formula	space group	case	method	remark	result
SiC	F-43m	Ti on Si's site at the Si core of the 90° Shockley partial, Burgers vector 1/6⟨112⟩, line along ⟨110⟩, glide plane (111), core structure: glide set, with the double-period reconstruction, one defect per 12.3 Å of line	r2SCAN	this method missed its lab check in Si	Eb to the dislocation (Eb > 0 attractive), EF − E_VBM = 0.52 eV 1.24 eV; Eb to the dislocation (Eb > 0 attractive), EF − E_VBM = 1.72 eV 0.83 eV
Si	Fd-3m	interstitial As at the 30° Shockley partial, Burgers vector 1/6⟨112⟩, line along ⟨110⟩, glide plane (111), core structure: glide set, with its core atoms paired along the line, one defect per 15.4 Å of line	HSE06 on r²SCAN geometries	the same calculation in r2SCAN missed its lab check	Eb to the dislocation (Eb > 0 attractive), EF − E_VBM = 0.16 eV 1.47 eV; Eb to the dislocation (Eb > 0 attractive), EF − E_VBM = 1.11 eV 2.17 eV